Computed values

1. CaCdF₄ (P4/mmm, #123): r2SCAN+rVV10 net magnetization 0.00 Bohr magnetons per atom
2. Sr₂Ga(1 1 0) slab (Pnma, #62): r2SCAN+rVV10 surface energy γ 0.66 J/m^2